Simulation summary

Compound & Symmetry & Case & Method & Remark & Result & measured \\
\hline
CsCdAs3O6 & R3 & - & LDA & doubtful: it includes the strain energy of another functional's geometry & formation energy per atom -1.42 eV/atom & - \\
Cs2LiLuCl6 & R-3m & +2.4% uniaxial strain along [11-20], other dimensions held & LDA & - & avg. NN distance r$_{NN}$ 2.697 Å; min. Cl–1NN distance 2.422 Å; longest Cl bond length in the first coordination shell 2.626 Å & - \\
chalcopyrite AgAlS2 & I-42d & - & r²SCAN & - & ρ 3.903 g cm⁻³; avg. NN distance r$_{NN}$ 2.333 Å; length of lattice vector a 5.723 Å; unit-cell parameter c 10.34 Å; Al-site bond length averaged over the 4 nearest neighbours 2.256 Å & density 3.94 g/cm³ (chalcopyrite), a = 5.707, c = 10.28 Å (chalcopyrite, 298 K) \\
VPt$_{3}$SSe$_{7}$ & P3m1 & - & GGA-PBE & doubtful: it includes the strain energy of another functional's geometry & formation energy per atom -0.43 eV/atom & - \\
Cd$_{2}$V$_{3}$NiO$_{8}$ & P$\bar{1}$ & - & PBE+U & - & formation energy per atom -2.04 eV/atom & - \\
GeBiSbS$_{4}$ & - & 2D sheet & GGA-PBEsol & doubtful & ionisation energy 5.99 eV & - \\
ordered InP$_{0.5}$Sb$_{0.5}$ & P$\bar{4}$m2 & - & PBE+D3 & - & lowest zone-center optical phonon frequency (negative if imaginary) 47.01 1/cm & - \\
HfPtS$_{4}$ & P2/m & (100) biaxial strain, ε = -2.4% & PBE+D3(BJ) & - & volume per atom 19.2 Å^3/atom & - \\
ordered Ti$_{2}$Mg$_{0.5}$Zn$_{0.5}$S$_{4}$ & F$\bar{4}$3m & - & GGA-PBEsol & - & computed band gap 0.00 eV & - \\
ZrGe2O6 & C222 & - & SevenNet-0 (machine-learned potential) & - & formation energy per atom -2.14 eV/atom & - \\
WMoSi4 & P4/mmm & - & GGA-PBEsol & - & length of lattice vector a 3.200 Å; unit-cell parameter c 7.828 Å; ρ 8.122 g cm⁻³; avg. NN distance r$_{NN}$ 2.595 Å & - \\
CdCrTe$_{2}$ & R3m & - & r²SCAN & - & net magnetic moment μ 1.00 μB/atom & - \\
Sr$_{2}$OBr$_{2}$ & Cmmm & in the unit cell of Sr$_{2}$OCl$_{2}$ & HSE06@PBE & - & computed band gap 4.65 eV & - \\
PbSi$_{7}$C$_{8}$ & R3m & - & rSCAN & doubtful: it includes the strain energy of another functional's geometry & formation energy per atom 0.01 eV/atom & - \\
PtGe$_{3}$Se$_{3}$Te & P4/mmm & - & LDA & doubtful & near-Fermi-level density of states (DOS, window half-width ≈ 0.2 eV) 0.255 states/eV per atom & - \\
Bi2Te2Se & - & sheet, +3% biaxial strain in its plane & PBE+D3(BJ) & - & average electron effective mass 0.09 mₑ & - \\
Ge$_{6}$SiO$_{8}$ & P6$_{3}$mc & - & r2SCAN0 & - & computed band gap 4.73 eV & - \\
TiNb$_{4}$C$_{2}$N$_{3}$ & R$\bar{3}$m & 7.5 GPa & r²SCAN & - & near-Fermi-level density of states (DOS, window half-width ≈ 0.2 eV) 0.367 states/eV per atom & - \\
Ba2FeNbO6 & P4/mmm & +1.5% biaxial strain in the (001) plane & GGA-PBE & not the ground state & net magnetic moment μ 0.44 μB/atom & - \\
FeCo$_{2}$ & P$\bar{3}$m1 & - & GGA-PBEsol & - & ρ × λ (directional average) 6.112 10⁻¹⁶ Ω m²; ρλ figure of merit for basal-plane transport 5.723 10⁻¹⁶ Ω m²; product of resistivity and electron mean free path along the c direction 7.072 10⁻¹⁶ Ω m² & - \\
FeCo$_{2}$Pt & Fm$\bar{3}$m & - & GGA-PBE & - & formation energy per atom 0.02 eV/atom & - \\
SiC & P63/mmc & - & GGA-PBE & - & near-Fermi-level density of states (DOS, window half-width ≈ 0.2 eV) 0.120 states/eV per atom; ΔE (vs. P3m1 phase) 786.1 meV/atom & - \\
RuPO$_{3}$ & - & 2D sheet & r²SCAN & doubtful & ionisation energy 5.27 eV & - \\
CoPtNi & Imm2 & +0.75% axial strain in the [100] direction & vdW-DF-cx & - & near-Fermi-level density of states (DOS, window half-width ≈ 0.2 eV) 0.964 states/eV per atom; average band velocity magnitude at E$_{F}$ 3.192 10⁵ m/s; degree of spin polarisation around E$_{F}$ -61.50 %; largest local magnetic moment (spin contribution) 1.800 Bohr magnetons & - \\